compound, space group, system, functional, remark, result
Fe6CoNi, Amm2, +0.5% biaxial strain in the (001) plane, PET-OMat-S (machine-learned potential), -, strain energy 0.549 meV atom⁻¹; ⟨σ∥⟩ (tension positive) 1.515 GPa
Al2PSb, R3m, "+1% biaxial strain in the (0001) plane, other dimensions held", DFT-PBE, -, strain energy 2.129 meV atom⁻¹; ⟨σ∥⟩ (tension positive) 1.430 GPa
Zn3InAlO6, "R3m, no. 160", "+1.5% uniaxial strain along [11-20], other dimensions held", SevenNet-0 (machine-learned potential), -, "strain energy 1.744 meV atom⁻¹; σ (uniaxial, tension positive) 3.081 GPa"
BaAg2O2, "I4_1/amd, no. 141", "+1% biaxial strain in the (110) plane, other dimensions held", PET-OMat-S (machine-learned potential), -, strain energy 1.906 meV atom⁻¹; ⟨σ∥⟩ (tension positive) 1.541 GPa
Si2CGe, "P3m1, no. 156", "+3% biaxial strain in the (0001) plane, other dimensions held", PET-OMAD-S (machine-learned potential), -, strain energy 18.41 meV atom⁻¹; ⟨σ∥⟩ (tension positive) 6.048 GPa
FeCo4Ni, "P3m1, no. 156", "+1% biaxial strain in the (0001) plane, other dimensions held", SevenNet-0 (machine-learned potential), -, strain energy 1.982 meV atom⁻¹; ⟨σ∥⟩ (tension positive) 2.960 GPa
MoO3, -, "2D sheet, +1.6% biaxial strain in its plane", DFT-PBE, -, strain energy 3.090 meV atom⁻¹; average in-plane stress (tensile positive) 1.869 N/m
HfPtSi2, "Pmn2_1, no. 31", +3% biaxial strain in the (100) plane, PET-OMat-S (machine-learned potential), -, strain energy 11.05 meV atom⁻¹; ⟨σ∥⟩ (tension positive) 2.140 GPa
Hf2Zr3O10, C2/m, +1.5% shear strain between [001] and [010], DFT-r2SCAN, -, strain energy 0.557 meV atom⁻¹; shear stress σs 1.099 GPa
GeSi2O6, "C222, no. 21", +0.8% uniaxial strain along [001], vdW-DF-cx, -, "strain energy 0.198 meV atom⁻¹; σ (uniaxial, tension positive) 0.534 GPa"
Ti2N2O, "Cmc2_1, no. 36", -4.5% uniaxial strain along [100], DFT-PBE, -, "strain energy 10.88 meV atom⁻¹; σ (uniaxial, tension positive) -4.327 GPa"
cubic double perovskite ScPb2SbO6, -, +3% biaxial strain in the (001) plane, SevenNet-l3i5 (machine-learned potential), -, strain energy 19.86 meV atom⁻¹; ⟨σ∥⟩ (tension positive) 7.318 GPa
Sc2MnS4, "Fd-3m, no. 227", +0.8% uniaxial strain along [001], SevenNet-0 (machine-learned potential), -, "strain energy 0.186 meV atom⁻¹; σ (uniaxial, tension positive) 0.357 GPa"
Li2TaNbO6, "R3, no. 146", +1% biaxial strain in the (0001) plane, DFT-PBE, -, strain energy 1.211 meV atom⁻¹; ⟨σ∥⟩ (tension positive) 2.100 GPa
high quartz (SiO2), -, +1% biaxial strain in the (0001) plane, non-SCC DFTB (tight binding), -, strain energy 1.122 meV atom⁻¹; ⟨σ∥⟩ (tension positive) 1.382 GPa
TiNbCN, "Cm, no. 8", +0.75% biaxial strain in the (001) plane, PET-MAD-S 1.6 (machine-learned potential), -, strain energy 1.650 meV atom⁻¹; ⟨σ∥⟩ (tension positive) 3.352 GPa
L12 TiPt3, -, +1.2% biaxial strain in the (001) plane, MACE-MPA-0 (machine-learned potential), -, strain energy 4.737 meV atom⁻¹; ⟨σ∥⟩ (tension positive) 4.004 GPa
Ba2ZrTiO6, "Fm-3m, no. 225", +1% uniaxial strain along [001], PET-OMAD-S (machine-learned potential), -, "strain energy 1.014 meV atom⁻¹; σ (uniaxial, tension positive) 2.404 GPa"
GaAs, -, "-3% uniaxial strain along [001], other dimensions held", WC, -, "strain energy 7.154 meV atom⁻¹; σ (uniaxial, tension positive) -3.331 GPa"
alpha-LiAlO2, -, -1% uniaxial strain along [0001], DFT-r2SCAN, -, "strain energy 0.680 meV atom⁻¹; σ (uniaxial, tension positive) -2.743 GPa"
WMoSe4, -, "sheet, +4% biaxial strain in its plane", DFT (LDA), -, strain energy 42.94 meV atom⁻¹; average in-plane stress (tensile positive) 5.251 N/m
Sn2GeSi, "Pm, no. 6", +3.6% shear strain between [010] and [100], GFN1-xTB (tight binding), -, strain energy -0.696 meV atom⁻¹; shear stress σs 0.514 GPa
Ta5Ge3, I4/mcm, +1.5% biaxial strain in the (001) plane, PET-OMat-S (machine-learned potential), -, strain energy 8.442 meV atom⁻¹; ⟨σ∥⟩ (tension positive) 5.213 GPa
δ-MoN, P63mc, +1% uniaxial strain along [0001], MACE-MPA-0 (machine-learned potential), doubtful, "strain energy 1.988 meV atom⁻¹; σ (uniaxial, tension positive) 6.692 GPa"
NiAs-type CrSb, "P6_3/mmc, no. 194", -1% uniaxial strain along [11-20], PET-OMat-S (machine-learned potential), -, "strain energy 0.537 meV atom⁻¹; σ (uniaxial, tension positive) -0.856 GPa"
B2 VRu, "Pm-3m, no. 221", +1% biaxial strain in the (001) plane, SevenNet-l3i5 (machine-learned potential), -, strain energy 2.158 meV atom⁻¹; ⟨σ∥⟩ (tension positive) 2.549 GPa
PbSnSeTe, "P4/mmm, no. 123", -2% biaxial strain in the (001) plane, DFT-PBE, -, strain energy 10.21 meV atom⁻¹; ⟨σ∥⟩ (tension positive) -2.675 GPa
Hf2CrN3, P-3m1, +4.5% biaxial strain in the (0001) plane, PET-OMat-S (machine-learned potential), -, strain energy 53.14 meV atom⁻¹; ⟨σ∥⟩ (tension positive) 17.85 GPa
Mo2Pt3Pd, "Pmm2, no. 25", "+2% biaxial strain in the (001) plane, other dimensions held", EAM (force field), -, strain energy 14.71 meV atom⁻¹; ⟨σ∥⟩ (tension positive) 7.013 GPa
PbSn4Se5, "I4/mmm, no. 139", +1.2% uniaxial strain along [100], DFT-PBE, -, "strain energy 0.694 meV atom⁻¹; σ (uniaxial, tension positive) 0.650 GPa"
RhIrO4, Cmmm, -0.8% uniaxial strain along [001], MACE-MPA-0 (machine-learned potential), -, "strain energy 0.770 meV atom⁻¹; σ (uniaxial, tension positive) -2.785 GPa"
AgNO3, "R3c, no. 161", "+2% uniaxial strain along [0001], other dimensions held", MACE-MPA-0+D3(BJ) (machine-learned potential), doubtful: it relaxed to a cell whose proportions differ from the given one's by over 8%, "strain energy 0.622 meV atom⁻¹; σ (uniaxial, tension positive) 0.700 GPa"